First-principles data

hexagonal CuSnSr [P63/mmc], keeping the SrCuGe lattice by r2SCAN+D3(BJ)-ATM → density of states within about 0.2 eV of the Fermi level 0.604 states/eV per atom
monoclinic Fe2Mn3Ni [C2/m], keeping the Fe2Pd3Ni lattice by DFT (PBEsol) → density of states within about 0.2 eV of the Fermi level 1.889 states/eV per atom, spin polarisation near the Fermi level 7.26 %, largest spin moment on one atom 2.964 μB
tetragonal Ge2Ni2PdRh [P4mm] by DFT-LDA → volume 12.8 Å³ per atom
hexagonal CaO6SiTe [P-6c2], uniaxial [0001] strain of +1.5% by r2SCAN meta-GGA → lattice constant a 4.901 Å, lattice constant c 10.43 Å, density 4.466 g/cm³, mean distance to the nearest neighbour 1.881 Å, shortest distance from Te to its first shell of neighbours 1.922 Å, longest distance from Te to its first shell of neighbours 1.922 Å
monoclinic As2BaBi [C2/m] by ωB97X → calculated smallest direct gap 4.560 eV
trigonal NiO [P3m1] by r2SCAN meta-GGA → calculated band gap 0.00 eV [measured: NiO (NaCl type, Fm-3m): band gap 4.0 eV (approximate experimental value)]
NaRhS2 [R-3m] by TASK → mean electron mass 0.50 electron masses
trigonal Al2As6BGa3 [P3m1] by PET-OMAD-S (machine-learned potential) → lowest optical phonon at the zone centre (negative if imaginary) 38.44 cm⁻¹
monoclinic Al3InP2Sb2 [Cm], +2% biaxial (001) strain at constant perpendicular cell length by r2SCAN meta-GGA (remark: without LO-TO splitting) → top optical phonon 399 cm⁻¹
cubic AlCuScZn [F-43m] by r2SCAN meta-GGA → density of states within about 0.2 eV of the Fermi level 0.267 states/eV per atom, mean Fermi velocity 8.671 10⁵ m/s, Drude plasma energy (mean over directions) 5.894 eV, resistivity times mean free path, ρλ (mean over directions) 12.11 10⁻¹⁶ Ω m²
NbRh3Ga2 [P4/mmm] by DFT (PBEsol) → volume 14.0 Å³ per atom
Cs2WO4 [I-42m] by MACE-MPA-0 (machine-learned potential) → bulk modulus 11 GPa
PtAl3 [Pm-3m] by AM05+SOC → density of states within about 0.2 eV of the Fermi level 0.429 states/eV per atom, mean Fermi velocity 6.665 10⁵ m/s
fcc Pt by DFT (PBEsol) → electron-phonon coupling constant λ 0.529, electrons' mean free path at 300 K 5.950 nm [measured: electron–phonon coupling constant 0.6 (empirical, from tunnelling, Tc and specific heat)]
cubic Li3NaSe4Zr [P-43m] by PET-OMat-S+D3(BJ) (machine-learned potential) → lowest optical phonon at the zone centre (negative if imaginary) 55.93 cm⁻¹
rhombohedral CaO6SnY2 [R3], (10-10) in-plane biaxial strain of +4.5% by r2SCAN meta-GGA → calculated smallest direct gap 3.990 eV